With HSE06 on r2SCAN geometries, we obtain for an O atom (of a hydroxyl; neighbours Ga at 1.92 Å (which has 5 O), Zn at 1.98 Å (5 O); H at 0.983 Å; 0.98 Å from the defect) at interstitial H (charge -1; as a hydroxyl; nearest metals Ga at 2.4 Å, Ga at 2.4 Å, Zn at 2.6 Å, Zn at 3.1 Å and Zn at 3.1 Å) in amorphous InGaZnO4 (a-InGaZnO4) (remark: such values missed their lab check; a learned potential made the glass; metals trap two of the electrons, and in HSE06 such forms are almost never as stable as charge +1; includes a lasting rearrangement of the glass) a quadrupole coupling C_Q of ¹⁷O of -5.13 MHz and a field-gradient asymmetry η of 0.57.
With RPBE//rev-vdW-DF2, we obtain for the reaction Ir(EtCp)(cod)* → Ir(cyclo[CH2CH2CHCHCH2CHCHCH])(EtCp)* + H* on Al/Ir-terminated IrAl(110) (cod: 1,5-cyclooctadiene) (remark: the reactant is unbound in this method, so this means little) an activation barrier from the adsorbed reactant of 0.61 eV.
Calculations on the reaction H2(g) → H* + H* (dissociative adsorption) at the two atoms of one dimer (bare As and bare As) on clean GaAs(001)-β2(2×4) (the dimer is a top one, 2.55 nm² cell) with r2SCAN+rVV10 (remark: not checked against measurements) yield an adsorption energy before reaction (negative if bound) of -0.08 eV and a reaction energy (from the separated reactants to the product) of 1.02 eV.
Calculations on SiH2N(C(CH3)(NCH(CH3)2))(CH(CH3)2) on a NiSi(111) surface with Ni and Si atoms in its terminating layer with optB88-vdW//rev-vdW-DF2 (remark: the same calculation in rev-vdW-DF2 missed its lab check) yield a formation energy (against CH4(g), NH3(g), SiH4(g) and H2(g)) of 4.13 eV.
With ωB97M-V//ωB97X-D3(BJ), we obtain for gaseous ZrCp(NMe2)2 (name: (cyclopentadienyl)bis(dimethylamido)zirconium) a change in the cation's energy on relaxing from the neutral's geometry of -0.21 eV.
With r2SCAN+rVV10, we obtain for Ti(OiPr)4 adsorbed on fluorinated α-Al2O3(0001), with 15.3 bridging F per nm² (coverage 0.73 per nm², intact) a net Bader charge on the adsorbate of 0.04 e and a vacuum level shift on adsorption of -0.39 eV.
With r2SCAN, we obtain for a Zn atom (bonded to 4 O; 2.39 Å from the defect) at interstitial H (charge +1; as a hydroxyl; nearest metals Ga at 2.3 Å, Zn at 2.4 Å, Zn at 2.7 Å, Zn at 2.7 Å and Ga at 3.2 Å) in amorphous In-Ga-Zn-O (In:Ga:Zn = 1:3:2) (remark: not checked against measurements; a learned potential made the glass; without the cell's charged background, about 0.2 eV higher per unit of positive charge; with the core hole its sign may differ) an initial-state Zn 1s binding-energy shift (relative to its element's mean in the defect-free film) of 0.43 eV and an initial-state Zn 1s binding-energy shift (relative to the same atom without the defect) of 0.47 eV.
With rev-vdW-DF2, we obtain for inward hopping of N at the Rh (111) facet (1.8 N atoms/nm², from its most stable site on the surface to that up to 2.15 Å deep) an overall barrier (without zero-point energy) of 1.46 eV, a zero-point correction to the barrier of 0 eV and a rate prefactor (300 °C) of 6e+12 s⁻¹.
With r2SCAN, we obtain for interstitial H in amorphous In-Ga-Zn oxide (In:Ga:Zn = 10:1:1) (charge +1, as a hydroxyl whose O is bonded to Zn at 2.05 Å, In at 2.26 Å, In at 2.27 Å, with the next O 2.6 Å from H) (remark: a learned potential made the glass; this method's wavenumbers just missed their lab check) a harmonic O-H stretch wavenumber of 3713 cm-1, a O-H bond length of 0.968 Å and a Bader charge of H of 0.57 e.
Calculations on the gas-phase addition of BCl3 to MoO2F2 to form MoO(BCl2O)ClF2 with transition-state theory with Eckart tunneling on ωB97M-V//ωB97X-D3(BJ) (remark: not checked against measurements; a lower saddle may exist; may be far slower at low pressure) yield a log10 of the rate constant in cm³ molecule⁻¹ s⁻¹ (100 °C, high-pressure limit) of -16.7, a log10 of the rate constant in cm³ molecule⁻¹ s⁻¹ (200 °C, high-pressure limit) of -16.2, a log10 of the rate constant in cm³ molecule⁻¹ s⁻¹ (300 °C, high-pressure limit) of -15.9 and a log10 of the rate constant in cm³ molecule⁻¹ s⁻¹ (400 °C, high-pressure limit) of -15.6.
Calculations on the reaction [C4H7O]* + MoCl5 → Cl* + [C4H7O]MoCl4* at a full inhibitor layer of butanal (bound by butanal → C4H7O* + ½ H2; 5.6 per nm²), less one molecule per cell, on TiN(100) (clean surface) (1.78 nm² cell) with rev-vdW-DF2//r2SCAN+rVV10 (remark: not checked against measurements; in the adsorbed product the ligand only bridges to the surface; other bonds change too) yield a reaction energy (from the separated reactants to the adsorbed products) of -2.71 eV.
Calculations on Co-decorated (21-31) twin boundary in hcp Ru (substituting for Ru 1.3 Å from the boundary plane, one solute atom per 0.93 nm²) with r2SCAN (remark: this method missed its lab check) yield a segregation energy from a substitutional site in bulk Ru (negative if bound) of -0.51 eV.